First-principles data

crystal & case & method & remark & result \\
\hline
amorphous SiO2 with 4.1 OH per nm², carrying the product of O-H* + CoCp2 → O-Co(C5H5)* + CpH & reaction Co(C5H5)* + H2 → CoH(C5H5)* + H* (with that H on an atom that held the fragment), 1.45 nm² cell & r2SCAN+rVV10 & one patch of a glass that a learned potential made; the precursor's own reaction is doubtful; the slab has a lower form & length of the new H-O bond in the product 0.99 Å; length of the new Co-H bond in the product 1.52 Å \\
W(110) + (2×1)-O(3-fold hollow) at θ = 1/2 & reaction RuCp2 → C10H9Ru* + H* (by C-H scission, with the H going to the surface's O; RuCp2 = bis(cyclopentadienyl)ruthenium), 1.13 nm² surface unit cell & r2SCAN+rVV10 & - & length of the new H-O bond in the product 1.02 Å \\
amorphous TiO2 with 4.1 OH per nm², carrying the product of O-H* + Mo(MeCp)(CO)2(NO) → O-Mo(CO)2(NO)* + MeCpH & reaction Mo(CO)2(NO)* + H2 → MoH(CO)2(NO)* + H* (with that H on an atom that held the fragment), 1.46 nm² cell & r2SCAN+rVV10 & one patch of a glass that a learned potential made & length of the new H-O bond in the product 0.96 Å; length of the new Mo-H bond in the product 1.90 Å \\
wurtzite CoO(0001) with 5.7 bridging OH per nm² (a model of cobalt's native oxide), carrying the product of MoO2Cl2 → MoO2Cl* + Cl* & reaction MoO2Cl* + H2 → MoHOCl(OH)*, 1.40 nm² surface unit cell & r2SCAN+rVV10 & other bonds change too & length of the new H-O bond in the product 0.98 Å; length of the new Mo-H bond in the product 1.71 Å \\
hydroxylated m-ZrO₂(1̄11) at a bridging OH density of 4.5 per nm², functionalised by O-H* + MoOCl₄ → O-MoOCl₃* + HCl & reaction MoOCl3* + H2 → MoHCl3(OH)*, 1.33 nm² surface unit cell & r2SCAN+rVV10 & - & length of the new H-O bond in the product 0.96 Å; length of the new Mo-H bond in the product 1.66 Å \\
amorphous WO3 with 4.1 OH per nm² (a model of tungsten's native oxide), carrying the product of O-H* + RuCp2 → O-Ru(C5H5)* + CpH & reaction Ru(C5H5)* + H2 → RuH(C5H5)* + H* (with that H on an atom that held the fragment), 1.46 nm² cell & r2SCAN+rVV10 & one patch of a glass that a learned potential made; the path was followed in a higher electronic state; the precursor's own reaction is doubtful & length of the new H-O bond in the product 0.98 Å; length of the new Ru-H bond in the product 1.60 Å \\
β-Si3N4(0001) with 6.0 OH and 6.0 NH per nm², carrying the product of O-H* + Ru(EtCp)(dmpd) → O-Ru(EtCp)* + Hdmpd & reaction Ru(EtCp)* + H2 → RuH(EtCp)* + H* (with that H on an atom that held the fragment), 1.50 nm² surface unit cell & r2SCAN+rVV10 & the reference surface relaxed to a lower form; the slab has a lower form & length of the new H-O bond in the product 0.97 Å; length of the new Ru-H bond in the product 1.67 Å \\
amorphous HfO₂ film surface with an areal OH density of 6.7/nm² & reaction C2H5S2* → C2H4S + S* + H* at a full inhibitor layer of 1,2-ethanedithiol (bound by ethanedithiol + OH* → C2H5S2* + H2O; 3.3 per nm²), 1.19 nm² surface unit cell & r2SCAN+rVV10 & one patch of a glass that a learned potential made & length of the new H-O bond in the product 1.02 Å \\
amorphous MoO₃ slab with a surface OH density of 4.1 per nm², modeling the native oxide on molybdenum & reaction C5H5N* + H2O → C5H5NO + 2 H* at a full inhibitor layer of pyridine (bound by pyridine → C5H4N* + H*; 2.0 per nm²), 1.46 nm² surface unit cell & r2SCAN+rVV10 & one patch of a glass that a learned potential made & length of the new H-O bond in the product (shortest of 3) 0.97 Å; length of the new H-O bond in the product (longest of 3) 0.98 Å \\
model Ru native oxide: disordered RuO₂ overlayer on Ru(0001), 3.8 OH per nm² & reaction C4H12NSi* + H2 → C4H13NSi + H* at a full inhibitor layer of bis(dimethylamino)dimethylsilane (bound by SiMe2(NMe2)2 + H* → SiC4H12N* + C2H7N; 1.9 per nm²), 1.57 nm² surface unit cell & r2SCAN+rVV10 & one patch of a glass that a learned potential made; the reference surface relaxed to a lower form & length of the new H-O bond in the product 0.98 Å \\